Simulation summary

Within PBEsol on r2SCAN+rVV10 geometries, an unsupported 6-cation-layer (001) slab cleaved from ferroelectric o-Hf0.5Zr0.5O2 (Pca21) (polar axis c, Hf and Zr in alternate planes, 1×2 cell, with 2 × (OH⁻ added on the positive face and H⁺ added on the negative face), doped with 1 Ge for Hf per 53 Å² cell, dopants in the outermost cation layer at the polarization's negative face) (remark: the same calculation in r2SCAN+rVV10 missed its lab check; includes a lasting rearrangement of the host) is found to have a segregation energy from the film's middle (negative if favorable) of -1.309 eV per Ge.